First-principles data

## Sr-Zn-Sn compound SrZnSn2 [P21/m], (010) facet, 6.8 Å film
WC results
work function Φ: 3.81 eV

## ordered Ba0.5Ca0.5Au(110) surface [Fm-3m], 5.3 Å film
MS0 results
remark: doubtful
work function Φ: 2.11 eV

## Pd-Ni compound PdNi5 [P-6m2], (11-20) facet, 6.3 Å film
r²SCAN results
work function Φ: 4.52 eV

## lanthanum indium antimonide La6In2Sb [P-62m], (10-10) facet, 22.6 Å film
v2-sregTM results
work function Φ: 2.98 eV

## Ti-Mo compound TiMo2 [I4/mmm], (110) facet, 8.8 Å film
HSE06 results
work function Φ: 4.57 eV

## Ba2Pt6SiAs(11-20) surface [R-3m], 13.4 Å film
PBEsol results
work function Φ: 4.32 eV

## Pd-In compound Pd3In [P63/mmc], (10-10) facet, 9.8 Å film
HSE12 results
work function Φ: 4.69 eV

## Nb8V2Mo, (100) film, about 8 Å thick (on the ordered crystal's own axes), with Ta for the outermost V
HSE06 results
work function Φ: 3.79 eV

## nickel germanide Ni5Ge [Cmme], (110) facet, 4.0 Å film
HSE06 results
remark: doubtful
work function Φ: 4.55 eV

## 1T-tantalum carbosulfide, freestanding sheet, 2 layers
LDA results
work function Φ: 5.61 eV

## ThPd2Ge2 [I4/mmm], (100) surface, 6.4 Å film
MS-PBEl results
work function Φ: 4.04 eV

## lanthanum palladium nickel germanide LaPdNiGe2 [P4/nmm], (100) facet, 8.4 Å film
HSE06 results
work function Φ: 3.92 eV